Calculated properties

r²SCAN gives the (100) facet of As4 Si1 Sn1 Zn2 [#121] (thickness t = 5.7 Å) a calculated band-gap energy of 0.51 eV.